DFT results

## Ag7Pd2Sn2Sb (P-3m1), pressurized to 12 GPa
MS2 results
calculated band gap Eg: 0.00 eV

## Y2TaN3O (Immm)
vdW-DF3-opt1 results
remark: doubtful: the gap is so narrow that the bands may be crossed or inverted
calculated smallest valence-to-conduction band gap at the same k-point: 0.131 eV

## Al2Ti2O7 (C2/c), pressurized to 3 GPa
PBEsol results
average electron effective mass: 2.27 m_0

## Li2InBS4 (Ama2)
r²SCAN0 results
remark: doubtful: it includes the strain energy of another functional's geometry
energy relative to the I-4 ordering: 50.28 meV atom⁻¹